Calculated properties

intergranular diffusion of Se along the Σ5 (210)[001] symmetrical tilt boundary in fcc Ag was studied in r2SCAN (remark: this method missed its lab check; may depend on the cell's width), where its energy of the Se_Ag–V_Ag pair relative to the most stable Se state there equals 0.09 eV.